First-principles data

C₆H₄BrNO₂ (P1), at 2 GPa / r2SCAN+D3(BJ) / electron band mass: 3.32 m_0
GaSCl (Amm2), +0.75% biaxial strain in the (001) plane / r2SCAN+D3(BJ) / electron band mass: 0.32 m_0
LiIrSi₂O₆ (R3) / AM05 (remark: doubtful) / electron band mass: 0.78 m_0
ordered BeS₀.₅Se₀.₅ (I-42d), (100)-plane biaxial strain: -3% / DFT-r2SCAN (remark: doubtful) / electron band mass: 0.35 m_0
Y₂LuScS₆ (C2/m) / DFT-r2SCAN / electron band mass: 0.56 m_0
BaZrGeO₅ (C2/c) / r2SCAN+rVV10 / electron band mass: 0.56 m_0
InS (Pnnm), uniaxial strain ε = +1.5% along [001] / DFT-PBEsol (remark: doubtful: it relaxed to a cell whose proportions differ from the given one's by over 8%) / electron band mass: 0.24 m_0; vs experiment: unstrained InS (orthorhombic, Pnnm): electron mass = 0.4 m_e
SiO₂ (I4₁/amd) / DFT-PBEsol / electron band mass: 0.42 m_0; vs experiment: SiO2 (amorphous): electron mass = 0.5 m_e (film, tunnelling effective mass, thermally grown thin oxide, Fowler-Nordheim tunnelling)
Rb₂HfClBr₅ (I4mm) / DFT-HSE06 (remark: doubtful) / electron band mass: 1.47 m_0
PNS₂Cl₆ (Immm) / rev-vdW-DF2 / electron band mass: 0.68 m_0
Rb₃AuGe₄ (Pmmn), in the Cs₃AuGe₄ lattice / DFT-r2SCAN (remark: doubtful) / electron band mass: 0.38 m_0
ordered NaSe₀.₅S₀.₅ (P6₃mc), +1.6% biaxial (10-10) strain at constant perpendicular cell length / vdW-DF2 / electron band mass: 0.36 m_0